DFT results

Pt7LiCu4 in No. 25
functional: rVV10
remark: doubtful: it includes the strain energy of another functional's geometry
formation energy: -0.13 eV/atom

MnCoNi6 in Pmm2
functional: DFT-PBEsol
formation energy: -0.02 eV/atom

Lu2GeO2 in No. 139
functional: DFT-PBEsol
formation energy: -2.44 eV/atom

V2WC2 in No. 36
functional: DFT-r2SCAN
formation energy: -0.41 eV/atom

HfMoNiGa5 in No. 25
functional: mBEEF
remark: doubtful: it includes the strain energy of another functional's geometry
formation energy: -0.32 eV/atom

SrSi4O9 in C2
functional: BLYP
remark: doubtful: it includes the strain energy of another functional's geometry
formation energy: -2.86 eV/atom

TiW2TaSi4 in No. 25
functional: BEEF-vdW
remark: doubtful: it includes the strain energy of another functional's geometry
formation energy: -0.19 eV/atom

In2CuAu3Sn3 in No. 156
functional: DFT-r2SCAN
formation energy: -0.12 eV/atom

CuS2C2O6Cl6 in No. 2
functional: rev-vdW-DF2
formation energy: -0.68 eV/atom

Sc5Bi4Se in I4/m
functional: DFT-PBEsol
formation energy: -0.90 eV/atom

W2SeTe3 in No. 6
functional: revTPSS
remark: doubtful: it includes the strain energy of another functional's geometry
formation energy: -0.21 eV/atom

Y2Cr2Si3 in No. 12
functional: DFT (LDA)
remark: doubtful: it includes the strain energy of another functional's geometry
formation energy: -0.28 eV/atom

Zn5SeTe4 in No. 119
functional: DFT (LDA)
remark: doubtful: it includes the strain energy of another functional's geometry
formation energy: -0.45 eV/atom

Ta2TiMo9 in No. 71
functional: DFT-PBEsol
formation energy: -0.14 eV/atom

ZnSnSeTe in No. 156
functional: SCAN
remark: doubtful: it includes the strain energy of another functional's geometry
formation energy: -0.33 eV/atom

Mg2Y3Tl in No. 164
functional: DFT (LDA)
formation energy: -0.28 eV/atom

K4WO5 in No. 79
functional: DFT-PBEsol
formation energy: -1.98 eV/atom

La3CoInS7 in P63, spins ferromagnetic
functional: DFT-PBEsol
formation energy: -1.55 eV/atom

Cs4MgAs2 in No. 166
functional: DFT-PBEsol
formation energy: -0.40 eV/atom

Nb2SiC in No. 194
functional: r2SCAN-L
formation energy: -0.59 eV/atom

C2N2Se4 in P21/c
functional: r2SCAN+D3(BJ)
remark: doubtful: it includes the strain energy of another functional's geometry
formation energy: 0.43 eV/atom

RhPtAgAl in No. 216
functional: r2SCAN-L
formation energy: -0.23 eV/atom

NiAg6 in No. 139
functional: AM05
remark: doubtful: it includes the strain energy of another functional's geometry
formation energy: 0.08 eV/atom

Ti2MnRh2CuGa2 in P-4m2
functional: PET-OMat-S (machine-learned potential)
formation energy: -0.58 eV/atom